When trigonal BiSbSe2 (P3m1) is calculated with PET-OMat-S+D3(BJ) (machine-learned potential), the K0 is 37 GPa.

We ran PET-OMat-S (machine-learned potential) on B2 RhAl (Pm-3m) and found that its K0 is 190 GPa.

We ran r2SCAN on cubic Zr3TaC4 (zirconium tantalum carbide) (Pm-3m) and found that its K0 is 257 GPa.

When orthorhombic BAlNAs (Pmc21) (using the BAlNP cell parameters) is calculated with MACE-MPA-0 (machine-learned potential), the K0 is 149 GPa.

We ran PBE on Be3ZnSSe3 (R3m) and found that its K0 is 74 GPa.

When K (Im-3m) is calculated with PBEsol, the K0 is 4 GPa. In experiments on it, the bulk modulus is 3.2 GPa (300 K).

We ran LDA on tetragonal perovskite rubidium tantalate and found that its K0 is 192 GPa.

When cubic BaLaZr2O6 (barium lanthanum zirconium oxide) (Fm-3m) is calculated with r2SCAN, the K0 is 169 GPa.

We ran PET-OMAD-S (machine-learned potential) on rhombohedral Zn2Ge2N3Cl3 (R3) and found that its K0 is 102 GPa.

We ran SevenNet-0 (machine-learned potential) on cubic silver oxide and found that its K0 is 59 GPa.

We ran SevenNet-l3i5 (machine-learned potential) on trigonal SrCd2F6 (strontium cadmium fluoride) (P-3m1) (using the SrCa2F6 cell parameters) and found that its K0 is 82 GPa.

When hexagonal CoNi4Cu5 intermetallic (P-6m2) is calculated with PET-OMat-S (machine-learned potential), the K0 is 176 GPa.